DFT results

| Crystal | Symmetry | Method | Remark | Result | expt. |
|---|---|---|---|---|---|
| hafnium oxide | #29 | PBE | - | static permittivity 23.4 | HfO2 (orthorhombic ferroelectric, Pca21): static permittivity = 30 (approximate value, polycrystalline film) |
| Hf2GeSiTe2 | #115 | PBEsol | doubtful | density of states within about 0.2 eV of the Fermi level 0.093 states/eV per atom | - |